compound & space group & case & method & remark & result & measured \\
\hline
orthorhombic magnesium silicon nitride & - & - & r2SCAN meta-GGA & - & formation energy -1.37 eV/atom & - \\
SnRh$_{2}$Sc$_{6}$ (101) & Immm & - & r2SCAN meta-GGA & - & work function φ 3.90 eV & - \\
chalcopyrite silver indium ditelluride & - & - & r2SCAN+rVV10 & - & bulk elastic modulus 45 GPa & bulk modulus 29.6 GPa (chalcopyrite) \\
AlPd$_{5}$P (201) & P4/mmm & - & r2SCAN meta-GGA & - & specific surface energy 1.61 J/m2 & - \\
Ti3Ga2C2 & P-3m1 & - & r2SCAN meta-GGA & - & magnetization M 0.00 μB/atom & - \\
Mg3Au & P63/mmc & - & RPBE & +0.40 eV on another face & DFT-RPBE adsorption energy of atomic hydrogen minus that of CO 0.20 eV & - \\
dilead oxide sulfate & C2/m & - & r2SCAN meta-GGA & - & formation energy -1.52 eV/atom & formation enthalpy -1157.4 kJ/mol (lanarkite, 298.15 K) \\
Bi$_{2}$Mg$_{2}$Ca & P$\bar{3}$m1 & - & r2SCAN meta-GGA & - & calculated band gap E$_{g}$ 1.10 eV & - \\
ScY$_{3}$O$_{6}$ & Ia$\bar{3}$ & - & HSE06 hybrid DFT & - & calculated smallest direct gap 5.36 eV & - \\
Zn$_{7}$Mo & Fm$\bar{3}$m & - & r2SCAN meta-GGA & - & mass density 8.04 g/cm^3; decomposition energy (negative if stable) 23 meV atom⁻¹; cohesive energy (E$_{coh}$) 2.01 eV/atom; density of states at the Fermi energy 0.27 per eV per atom & - \\
Mg6AuIn3 & P4/mmm & (111) surface & r2SCAN meta-GGA & - & specific surface energy 0.71 J/m2 & - \\
MgCa$_{3}$S$_{4}$ & P4/mmm & - & r2SCAN+rVV10 & - & formation energy -2.25 eV/atom & - \\